Computed values

DFT-PBE gives rhombohedral MgZn5O6 (R3, no. 146) (biaxially strained by +2% in the (0001) plane, cell otherwise fixed) a mean nearest-neighbor separation of 2.025 Å, a minimum distance from O to its nearest neighbors of 2.015 Å and a d_max from O to its first coordination shell of 2.046 Å.